Calculations on tetragonal Nb$_{3}$Cr$_{3}$C$_{4}$ [P4mm] (pressure: 2.5 GPa) with AM05 yield a density of states within about 0.2 eV of the Fermi level of 0.840 states/eV per atom, a spin polarisation near the Fermi level of 13.59 % and a largest spin moment on one atom of 1.968 μB.
With DFT (r2SCAN), we obtain for zinc blende GaBi a density of states within about 0.2 eV of the Fermi level of 0.060 states/eV per atom.
Calculations on BaCaAl8 [C2/m] with AM05 (remark: doubtful) yield a density of states within about 0.2 eV of the Fermi level of 0.298 states/eV per atom.
With DFT (PBE), we obtain for trigonal NbWS$_{2}$Se$_{2}$ [P3m1] (-1.6% isotropic strain within the (0001) plane) a density of states within about 0.2 eV of the Fermi level of 0.453 states/eV per atom.
Calculations on tetragonal MnFeCoNi [P4mm] (using the MnFePdNi cell parameters) with DFT (PBEsol) yield a density of states within about 0.2 eV of the Fermi level of 1.116 states/eV per atom, a mean Fermi velocity of 2.472 10⁵ m/s, a spin polarisation near the Fermi level of -49.37 % and a largest spin moment on one atom of 3.360 μB.
Calculations on orthorhombic Ta$_{2}$NbSi$_{6}$ [C222] ([100]–[001] shear strain: +2.25%) with DFT (PBE) yield a density of states within about 0.2 eV of the Fermi level of 0.374 states/eV per atom, an energy relative to the unstrained cell of 3.238 meV/atom and a shear stress of 3.087 GPa.
Calculations on rhombohedral ordered NiGe$_{0.25}$Si$_{0.75}$ [R3] (-1.5% isotropic strain within the (0001) plane) with DFT (PBE) (remark: doubtful) yield a density of states within about 0.2 eV of the Fermi level of 0.355 states/eV per atom.
With DFT-LDA, we obtain for trigonal CaV$_{2}$As$_{2}$ [P-3m1] (+0.75% isotropic strain within the (0001) plane) a density of states within about 0.2 eV of the Fermi level of 0.465 states/eV per atom, an energy relative to the unstrained cell of 1.384 meV/atom and a mean in-plane stress, positive in tension of 1.530 GPa.
Calculations on trigonal HgSnSe$_{3}$ [P3m1] (+3.6% strain applied along the [11-20] axis) with PBE+D3(BJ) yield a density of states within about 0.2 eV of the Fermi level of 0.500 states/eV per atom, an energy relative to the unstrained cell of 4.316 meV/atom and a uniaxial stress, positive in tension of 1.522 GPa.
Calculations on tetragonal CoGa$_{2}$ [P4/mmm] (using the AgGa$_{2}$ cell parameters) with WC yield a density of states within about 0.2 eV of the Fermi level of 0.691 states/eV per atom, a mean Fermi velocity of 4.192 10⁵ m/s, a spin polarisation near the Fermi level of 19.45 % and a largest spin moment on one atom of 0.462 μB.
With PBE+D3(BJ), we obtain for monoclinic WReS$_{4}$ [Cm] (+1.5% isotropic strain within the (100) plane) a density of states within about 0.2 eV of the Fermi level of 0.477 states/eV per atom, an energy relative to the unstrained cell of 4.625 meV/atom and a mean in-plane stress, positive in tension of 2.744 GPa.
With DFT (PBEsol), we obtain for HgGeO3 [R32] (at 6 GPa) (remark: doubtful) a density of states within about 0.2 eV of the Fermi level of 0.030 states/eV per atom.
With rev-vdW-DF2, we obtain for TiSnP2I2 [Pm] (on the lattice of HfSnP2I2) a density of states within about 0.2 eV of the Fermi level of 0.452 states/eV per atom.
Calculations on VSnS3Se [P3m1] with PBE+D3(BJ) yield a density of states within about 0.2 eV of the Fermi level of 0.447 states/eV per atom, a spin polarisation near the Fermi level of 71.95 % and a largest spin moment on one atom of 1.167 μB.
Calculations on tetragonal ZrNbN$_{2}$ [P4/mmm] (-1.2% isotropic strain within the (110) plane) with DFT (PBEsol) yield a density of states within about 0.2 eV of the Fermi level of 0.445 states/eV per atom and a mean Fermi velocity of 8.226 10⁵ m/s.
Calculations on tetragonal W$_{2}$CoAl$_{5}$ [P4/mmm] with DFT-LDA yield a density of states within about 0.2 eV of the Fermi level of 0.456 states/eV per atom, a spin polarisation near the Fermi level of -50.40 % and a largest spin moment on one atom of 1.162 μB.
Calculations on tetragonal W$_{2}$PtAl$_{5}$ [P4/mmm] with PW91 yield a density of states within about 0.2 eV of the Fermi level of 0.520 states/eV per atom.
Calculations on tetragonal Sn$_{3}$CuO$_{4}$ [P4mm] with optB88-vdW+U yield a density of states within about 0.2 eV of the Fermi level of 0.222 states/eV per atom.
Calculations on monoclinic Sr$_{2}$RuNbO$_{6}$ [C2/m] (+0.8% isotropic strain within the (001) plane) with RPBE yield a density of states within about 0.2 eV of the Fermi level of 0.329 states/eV per atom, a spin polarisation near the Fermi level of -81.94 % and a largest spin moment on one atom of 0.721 μB.
With RPBE, we obtain for zinc blende TaC a density of states within about 0.2 eV of the Fermi level of 0.345 states/eV per atom and a mean Fermi velocity of 7.143 10⁵ m/s.
Calculations on tetragonal LaCu$_{2}$Sn$_{2}$ [P4/nmm] (+4.5% strain applied along the [001] axis) with DFT (PBE) (remark: doubtful: the k-mesh, or the interpolation on it, may be too coarse) yield a density of states within about 0.2 eV of the Fermi level of 0.396 states/eV per atom.
With r2SCAN+SOC, we obtain for trigonal In$_{2}$AlSb$_{3}$ [P-3m1] a density of states within about 0.2 eV of the Fermi level of 0.545 states/eV per atom, a shear modulus (Hill average) of 17.72 GPa, a Young's modulus (Hill average) of 48.18 GPa, an elastic constant C11 of 79.39 GPa, an elastic constant C12 of 42.79 GPa and an elastic constant C13 of 50.21 GPa.
Calculations on trigonal MoRuN$_{2}$ [P3m1] (pressure: 10 GPa) with DFT (r2SCAN) yield a density of states within about 0.2 eV of the Fermi level of 0.609 states/eV per atom.
Calculations on tetragonal KVO$_{2}$ [P4/mmm] with DFT (PBEsol) yield a density of states within about 0.2 eV of the Fermi level of 0.682 states/eV per atom, a mean Fermi velocity of 1.854 10⁵ m/s, a spin polarisation near the Fermi level of 99.88 % and a largest spin moment on one atom of 1.987 μB.